adsorbate-free InP(110), reaction SiMe3(NMe2) → SiMe3* + NMe2* (dissociative adsorption), 1.47 nm² cell; r²SCAN+rVV10; interatomic distance of the newly created Si-P bond in the reaction product: 2.27 Å; interatomic distance of the newly created N-In bond in the reaction product: 2.08 Å
clean GaP(110) surface, reaction SiH4(g) → SiH3* + H* (dissociative adsorption; SiH3 goes to the P atom and H to the Ga atom) at two bonded surface atoms (bare Ga and bare P), 1.25 nm² cell; r²SCAN+rVV10; Si–P interatomic distance for the new bond in the product structure: 2.24 Å; H–Ga interatomic distance for the new bond in the product structure: 1.55 Å
clean Si(001)-(2×1), reaction SiH4(g) → SiH3* + H* (dissociative adsorption; SiH3 goes to the P atom and H to the Si atom) at the two atoms of one dimer (bare Si and bare P), 2.36 nm² cell; r²SCAN+rVV10; interatomic distance of the newly created Si-P bond in the reaction product: 2.26 Å; interatomic distance of the newly created H-Si bond in the reaction product: 1.49 Å